1. cerium tetraboride(221) surface (space group P4/mbm): r²SCAN+rVV10 specific surface energy 2.22 J/m2
2. Cu15Mg8Ge8NbTe32(001) surface (space group I-4): r²SCAN+rVV10 specific surface energy 0.62 J/m2
3. MgCd3Te4(124) surface (space group Amm2): r2SCAN specific surface energy 0.30 J/m2
4. Th2Ag (space group I4/mcm), (112) surface: r²SCAN+rVV10 specific surface energy 1.43 J/m2
5. InGaBi2 (space group I-42d), (110) surface: r2SCAN specific surface energy 0.36 J/m2
6. platinum(311) surface: r2SCAN specific surface energy 1.95 J/m2; vs observed: Pt (Fm-3m): mean surface energy 2.28 J/m² (polycrystal)
7. Zr6Pd7Al16(100) surface (space group Fm-3m): PBEsol specific surface energy 1.97 J/m2
8. half-Heusler titanium nickel stannide(110) surface, ISPIN = 1: r²SCAN+rVV10 specific surface energy 2.27 J/m2
9. SrTi7Ta8C16(301) surface (space group P-1): r2SCAN specific surface energy 1.31 J/m2
10. Li3Cu8(01-1) surface (space group P-1): r2SCAN specific surface energy 1.18 J/m2
11. Sc4GeN3(10-11) surface (space group P6_3/mmc): r²SCAN+rVV10 specific surface energy 1.92 J/m2
12. K2SnSe3(110) surface (space group P-1): r2SCAN specific surface energy 0.14 J/m2
13. SrMg2V2O8(112) surface (space group I4_1cd): r2SCAN (remark: perhaps lowered by a distortion) specific surface energy 0.99 J/m2
14. chalcopyrite CdGeAs2 (space group I-42d), (211) surface: r²SCAN+rVV10 specific surface energy 0.78 J/m2
15. NdPt3Ga2(10-11) surface (space group P6/mmm): r2SCAN specific surface energy 1.38 J/m2
16. TlBa16Cu31O32 (space group C2/m), (10-1) surface: r2SCAN (remark: may be polar) specific surface energy 0.64 J/m2
17. B6As (space group R-3m), (10-11) surface: r²SCAN+rVV10 specific surface energy 2.44 J/m2
18. Hf3OsCu2(10-13) surface (space group P-3m1): PBEsol specific surface energy 2.11 J/m2
19. Tm5In3(10-12) surface (space group P6_3/mcm): r2SCAN specific surface energy 1.05 J/m2
20. Co4Ni(312) surface (space group I4/m): r2SCAN specific surface energy 2.62 J/m2
21. Zr3Cd3O(311) surface (space group Fd-3m): r2SCAN specific surface energy 1.32 J/m2
22. Cs2HgTe(331) surface (space group Fm-3m): r²SCAN+rVV10 (remark: perhaps lowered by a distortion) specific surface energy 0.27 J/m2
23. HfNb2Mo (space group Immm), (010) surface: r2SCAN specific surface energy 2.27 J/m2
24. ScCoAl (space group Cmcm), (010) surface: r2SCAN specific surface energy 1.56 J/m2
25. Hg8Cd7RhO16(120) surface (space group C2/m): r2SCAN specific surface energy 0.48 J/m2
26. Zr3Se(001) surface (space group P4_2/n): r2SCAN specific surface energy 1.52 J/m2
27. ThZn12(101) surface (space group I4/mmm): r2SCAN specific surface energy 1.04 J/m2
28. Ni5InAl4 (space group P4/mmm), (111) surface, no spin: r2SCAN specific surface energy 1.63 J/m2
29. Y2Pt3Cu(10-12) surface (space group P6_3/mmc): r2SCAN specific surface energy 1.49 J/m2
30. Zr6Co2N(10-3) surface (space group P2_1/c), ISPIN = 1: r2SCAN specific surface energy 1.91 J/m2
31. BaGdO2 (space group R-3m), (10-14) surface: r²SCAN+rVV10 specific surface energy 0.85 J/m2
32. TlBrF(111) surface (space group Pm): r²SCAN+rVV10 specific surface energy 0.29 J/m2